{"compound": "orthorhombic ordered In0.25Al0.75As", "space_group": "Amm2, #38", "method": "PBEsol", "remark": "doubtful", "effective mass of electrons [m_e]": 0.10}
{"compound": "tetragonal AlInGa2As4 (aluminum indium gallium arsenide)", "space_group": "P-4m2, #115", "system": "superlattice with a 2 + 2 repeat", "method": "optB88-vdW", "effective mass of electrons [m_e]": 0.03}
{"compound": "tetragonal Li2SrTaNbO7", "space_group": "I4mm, #107", "system": "superlattice with a 1 + 1 repeat", "method": "PBEsol", "effective mass of electrons [m_e]": 0.42}
{"compound": "Ge2N2O", "space_group": "Cmc21", "method": "LDA", "effective mass of electrons [m_e]": 0.33}
{"compound": "cubic Cs2CdPbF6 (cesium cadmium lead fluoride)", "space_group": "Fm-3m, #225", "system": "superlattice with a 1 + 1 repeat", "method": "LDA", "effective mass of electrons [m_e]": 0.64}
{"compound": "monoclinic InGaAl2AsP2Sb", "space_group": "Pm, #6", "system": "superlattice with a 2 + 2 repeat", "method": "LDA", "remark": "doubtful: the gap is so narrow that the bands may be inverted", "effective mass of electrons [m_e]": 0.13}
{"compound": "orthorhombic ordered PbS0.5Se0.5", "space_group": "Pmn2_1, #31", "method": "rVV10", "remark": "doubtful", "effective mass of electrons [m_e]": 0.14}
{"compound": "monoclinic SrSO3", "space_group": "P2_1/m, #11", "method": "revPBE+D3(BJ)", "effective mass of electrons [m_e]": 1.03}
{"compound": "SiGeN2O", "space_group": "Cm", "system": "1 + 1 superlattice", "method": "PBE", "effective mass of electrons [m_e]": 0.47}
{"compound": "tetragonal Zn4S2TeSe", "space_group": "P-4m2, #115", "system": "superlattice with a 2 + 2 repeat", "method": "PBEsol", "effective mass of electrons [m_e]": 0.13}
{"compound": "trigonal SrZn2N2 (strontium zinc nitride)", "space_group": "P-3m1, #164", "method": "PBE", "effective mass of electrons [m_e]": 0.08}
{"compound": "rhombohedral KLiTaNbO6", "space_group": "R3, #146", "system": "superlattice with a 2 + 2 repeat", "method": "r2SCAN+D3(BJ)-ATM", "remark": "doubtful: the result may have an error that comes from the set-up or the analysis", "effective mass of electrons [m_e]": 1.16}
{"compound": "trigonal In3GaTeSeS2", "space_group": "P3m1, #156", "system": "superlattice with a 2 + 2 repeat", "method": "r2SCAN+D3(BJ)", "effective mass of electrons [m_e]": 0.16}
{"compound": "B2 RbBr", "method": "r²SCAN", "effective mass of electrons [m_e]": 0.33}
{"compound": "trigonal ordered Sc0.5In0.5N", "space_group": "P3m1, #156", "system": "superlattice with a 4 + 4 repeat", "method": "r²SCAN", "effective mass of electrons [m_e]": 0.22}
{"compound": "Na2MgGeO4", "space_group": "C2/m", "method": "revPBE+D3(BJ)", "effective mass of electrons [m_e]": 0.36}